Simulation summary

fragmentation of CHC* into surface-bound CH and C on the silicon/titanium-terminated (131) plane of C54 TiSi2 (unit cell with a < b < c)
functional: harmonic transition-state theory on RPBE//rev-vdW-DF2
remark: the surface itself rearranges
log10 of the backward rate constant in s⁻¹ (300 °C, per site at unit coverages): 3.0

C2H6(a) → C2H5(a) + H(a) on the Rh(100) facet
functional: harmonic transition-state theory on RPBE//rev-vdW-DF2
log10 of the backward rate constant in s⁻¹ (300 °C, per site at unit coverages): 9.2
log10 of the reaction probability per collision from the gas (300 °C): -9.3

decomposition of AlH(CH3)2* to AlH(CH3)* + CH3* on the (110) face of IrAl terminated by both aluminum and iridium and carrying 3.9 Al adatoms per square nanometer, cell cross-section 1.02 nm^2
functional: harmonic transition-state theory on r²SCAN+rVV10//rev-vdW-DF2
remark: the same calculation in rev-vdW-DF2 missed its lab check on clean surfaces' barriers; an adsorbed state may be short-lived; the saddle is mainly another motion than the bond's breaking
log10 of the backward rate constant in s⁻¹ (300 °C, per site at unit coverages): -4.4

the reaction Si2H6* + Cl* → SiH3SiH2* + HCl* on Ni-terminated δ-Ni2Si(100) (axes b < a < c) precovered with 5.7 Cl per nm², 1.05 nm² cell
functional: harmonic transition-state theory on r²SCAN+rVV10//rev-vdW-DF2
remark: the same calculation in rev-vdW-DF2 missed its lab check on clean surfaces' barriers; an adsorbed state may be short-lived; the layer rearranges into a higher form than its reference, and a lower one may exist; an adsorbate has partly split
log10 of the backward rate constant in s⁻¹ (300 °C, per site at unit coverages): -1.8

Ru(C2H4)Cl(CO)3(a) → RuCl(CO)3(a) + C2H4(a), RuAl(110), Al/Ru termination
functional: harmonic transition-state theory on rev-vdW-DF2
remark: this method missed its lab check on barriers; no saddle was found on the path
log10 of the backward rate constant in s⁻¹ (300 °C, per site at unit coverages): 4.0

the reaction Si2H6* → 2 SiH3* on Si-terminated Mo3Si(110) precovered with 3.7 PF3 per nm², 1.35 nm² cell
functional: harmonic transition-state theory on RPBE//rev-vdW-DF2
remark: the layer rearranges into a higher form than its reference, and a lower one may exist; the saddle is mainly another motion than the bond's breaking
log10 of the backward rate constant in s⁻¹ (300 °C, per site at unit coverages): 5.6
log10 of the reaction probability per collision from the gas (300 °C, if the layer doesn't block it): -10.3

MoF6* → MoF5* + F* on Mo(110) with 10.7 × 10¹⁴ F atoms/cm² present beforehand, cell cross-section 1.12 nm^2
functional: harmonic transition-state theory on rev-vdW-DF2
remark: this method missed its lab check on clean surfaces' barriers; the layer rearranges into a higher form than its reference, and a lower one may exist; an adsorbed state may be short-lived; it may split as it lands; the layer has a lower arrangement that the search missed; DFT didn't follow the whole path
log10 of the backward rate constant in s⁻¹ (300 °C, per site at unit coverages): 0.4

the reaction Ir(C2H4)2(acac)* + O* → Ir(CH3C(O)CHC(CH2)O)(C2H4)2* + OH* on Ir(100), acac: acetylacetonate
functional: harmonic transition-state theory on optB88-vdW//rev-vdW-DF2
remark: the same calculation in rev-vdW-DF2 missed its lab check on barriers; a bond is so stretched that an adsorbate may be little more than its pieces
log10 of the backward rate constant in s⁻¹ (300 °C, per site at unit coverages): -1.8

SiF4* → SiF3* + F* on Ru/Si-terminated CsCl-type RuSi(110) with 14.4 Si/nm² preadsorbed, cell cross-section 0.97 nm^2
functional: harmonic transition-state theory on r²SCAN+rVV10//rev-vdW-DF2
remark: the same calculation in rev-vdW-DF2 missed its lab check on clean surfaces' barriers; the surface itself rearranges
log10 of the backward rate constant in s⁻¹ (300 °C, per site at unit coverages): 2.4

the reaction HCl* → Cl* + H* on Al-terminated NiAl(100)
functional: harmonic transition-state theory on r²SCAN+rVV10//rev-vdW-DF2
remark: the same calculation in rev-vdW-DF2 missed its lab check on barriers; probably too high; no saddle, as the path falls straight to the products; a reactant or product has no intact minimum
log10 of the backward rate constant in s⁻¹ (300 °C, per site at unit coverages): -5.1

the reaction Si3H8* + I* → SiH3SiH2SiH2* + HI* on Mo/Si-terminated tetragonal MoSi2(110)
functional: harmonic transition-state theory on RPBE//rev-vdW-DF2
remark: a bond is so stretched that an adsorbate may be little more than its pieces
log10 of the backward rate constant in s⁻¹ (300 °C, per site at unit coverages): 11.6

reaction Ru(C2H5)Cp(CO)2* + O* → Ru(cyclo[CCHCHCHCH])(C2H5)(CO)2* + OH* on Ru(10-15)
functional: harmonic transition-state theory on RPBE//rev-vdW-DF2
remark: an adsorbate's ring lies on the surface, and has nearly left its metal
log10 of the backward rate constant in s⁻¹ (300 °C, per site at unit coverages): -6.3

SiH3Cl* dissociating to SiH3* + Cl* on Co/Si-terminated CoSi(100) at 3.2 Me-amd/nm², 1.56 nm² cell, Me-amd: N,N'-dimethylacetamidinate
functional: harmonic transition-state theory on rev-vdW-DF2
remark: this method missed its lab check on clean surfaces' barriers; the layer rearranges into a lower form than its reference; the layer has a lower arrangement that the search missed
log10 of the backward rate constant in s⁻¹ (300 °C, per site at unit coverages): 0.7

reaction Cu(dmap)2* → Cu(dmap)* + dmap* on Al-terminated θ-CuAl2(001) precovered with 10.9 O per nm², 1.83 nm² cell, dmap: 1-dimethylamino-2-propoxide
functional: harmonic transition-state theory on r²SCAN+rVV10//rev-vdW-DF2
remark: the same calculation in rev-vdW-DF2 missed its lab check on clean surfaces' barriers; the surface itself rearranges; the layer rearranges into a lower form than its reference; the layer has a lower arrangement that the search missed; the layer rearranges into a higher form than its reference, and a lower one may exist
log10 of the backward rate constant in s⁻¹ (300 °C, per site at unit coverages): -15.5

dissociation of adsorbed SiCl3CH3 into adsorbed SiCl2CH3 and Cl on the Si/Ti-terminated Ti5Si3(0001) surface
functional: harmonic transition-state theory on rev-vdW-DF2
remark: this method missed its lab check on barriers; the program warned about an electronic state; no saddle was found on the path
log10 of the backward rate constant in s⁻¹ (300 °C, per site at unit coverages): -16.3
log10 of the reaction probability per collision from the gas (300 °C): 0.0

the reaction SiH2Cl2* → SiH2Cl* + Cl* on Si-terminated MnP-type RhSi(011) (axes b < a < c) precovered with 4.4 CH2CHCH2 per nm², 1.58 nm² cell
functional: harmonic transition-state theory on optB88-vdW//rev-vdW-DF2
remark: the same calculation in rev-vdW-DF2 missed its lab check on clean surfaces' barriers; the layer rearranges into a higher form than its reference, and a lower one may exist; the barrier may be too high, as the path starts above the reactants' lowest state
log10 of the backward rate constant in s⁻¹ (300 °C, per site at unit coverages): -9.1

SiH2F2(a) → SiH2F(a) + F(a) on the Pt(111) facet
functional: harmonic transition-state theory on r²SCAN+rVV10//rev-vdW-DF2
remark: the same calculation in rev-vdW-DF2 missed its lab check on barriers; it probably has a faster way to split; only an estimate, as no saddle converged; a reactant or product has no intact minimum
log10 of the backward rate constant in s⁻¹ (300 °C, per site at unit coverages): 13.1

the reaction SiCl3N(C(CH3)(NCH(CH3)2))(CH(CH3)2)* → iPr-amd* + SiCl3* on Ni/Si-terminated NiSi(010) (axes b < a < c), iPr-amd: N,N'-diisopropylacetamidinate
functional: harmonic transition-state theory on rev-vdW-DF2
remark: this method missed its lab check on barriers; the path may rise further; only an estimate, as no saddle converged
log10 of the backward rate constant in s⁻¹ (300 °C, per site at unit coverages): -10.1
log10 of the reaction probability per collision from the gas (300 °C): -5.1

the reaction Zr(MeCp)2* → Zr(cyclo[C(CH3)CHCCHCH])(MeCp)* + H* on Al-terminated D023-ZrAl3(110)
functional: harmonic transition-state theory on rev-vdW-DF2
remark: this method missed its lab check on barriers; an adsorbate's ring lies on the surface, and has nearly left its metal; the barrier may be too low, as DFT didn't follow the whole path
log10 of the backward rate constant in s⁻¹ (300 °C, per site at unit coverages): 3.9

H transfer to the surface (SiH4* → SiH3* + H*) on the Si-terminated CoSi2(111) slab with a preadsorbed Co layer of 5.4 atoms nm⁻², cell cross-section 1.12 nm^2
functional: harmonic transition-state theory on r²SCAN+rVV10//rev-vdW-DF2
remark: the same calculation in rev-vdW-DF2 missed its lab check on clean surfaces' barriers; may include the slab's own magnetism; no saddle was found on the path
log10 of the backward rate constant in s⁻¹ (300 °C, per site at unit coverages): 1.8
log10 of the reaction probability per collision from the gas (300 °C): 0.0

reaction Mo((CH3)3CNH)((CH3)3CN)N* → Mo((CH3)3CN)N* + (CH3)3CNH* on Mo/N-terminated β-Mo2N(001)
functional: harmonic transition-state theory on rev-vdW-DF2
remark: this method missed its lab check on barriers; the program warned about an electronic state
log10 of the backward rate constant in s⁻¹ (300 °C, per site at unit coverages): 9.0

breakdown of CH3C(C)CH already adsorbed on Al/Co-terminated CoAl(110) into CH3CCH* and adsorbed C
functional: harmonic transition-state theory on optB88-vdW//rev-vdW-DF2
remark: the same calculation in rev-vdW-DF2 missed its lab check on barriers
log10 of the backward rate constant in s⁻¹ (300 °C, per site at unit coverages): 1.1

the reaction W(C6H6)2* + O* → W(cyclo[CCHCHCHCHCH])(C6H6)* + OH* on W(110)
functional: harmonic transition-state theory on RPBE//rev-vdW-DF2
remark: an adsorbate's ring lies on the surface, and has nearly left its metal
log10 of the backward rate constant in s⁻¹ (300 °C, per site at unit coverages): -19.0

reaction Al(CH3CH(CH2)CH3)2(iPr-amd)* → Al(CH3CH(CH2)CH3)2* + iPr-amd* on Al/Cu-terminated η2-CuAl(001) (axes b < c < a), iPr-amd: N,N'-diisopropylacetamidinate
functional: harmonic transition-state theory on rev-vdW-DF2
remark: this method missed its lab check on barriers; no saddle, as the path falls straight to the products
log10 of the backward rate constant in s⁻¹ (300 °C, per site at unit coverages): 5.7
log10 of the reaction probability per collision from the gas (300 °C): 0.0

hydrogen transfer to the surface (Si3H8* → SiH3SiH2SiH2* + H*) on tetragonal WSi2(112) with Si termination and an initial Si adatom density of 14.5 nm⁻², cell cross-section 1.24 nm^2
functional: harmonic transition-state theory on optB88-vdW//rev-vdW-DF2
remark: the same calculation in rev-vdW-DF2 missed its lab check on clean surfaces' barriers; the surface itself rearranges; an adsorbed state may be short-lived; the barrier may be far too high, as the path may not begin at the reactant's lowest pose; the search may have missed a lower arrangement of the layer
log10 of the backward rate constant in s⁻¹ (300 °C, per site at unit coverages): -4.4

I transfer to the surface (SiH2I2* → SiH2I* + I*) on the Si-terminated TaSi2(10-12) slab with a preadsorbed Br layer of 7.9 atoms nm⁻², cell cross-section 1.53 nm^2
functional: harmonic transition-state theory on r²SCAN+rVV10//rev-vdW-DF2
remark: the same calculation in rev-vdW-DF2 missed its lab check on clean surfaces' barriers; the surface itself rearranges; the layer rearranges into a higher form than its reference, and a lower one may exist; an adsorbed state may be short-lived; the layer has a lower arrangement that the search missed; may include a further rebuilding of the surface; only an estimate, as no saddle converged
log10 of the backward rate constant in s⁻¹ (300 °C, per site at unit coverages): -5.6

H transfer to the surface (SiH2I2* → SiHI2* + H*) on the Si-terminated NiSi2(111) slab with a preadsorbed Cl layer of 8.7 atoms nm⁻², cell cross-section 1.15 nm^2
functional: harmonic transition-state theory on rev-vdW-DF2
remark: this method missed its lab check on clean surfaces' barriers; the surface itself rearranges; an adsorbed state may be short-lived; the layer rearranges into a higher form than its reference, and a lower one may exist
log10 of the backward rate constant in s⁻¹ (300 °C, per site at unit coverages): 4.6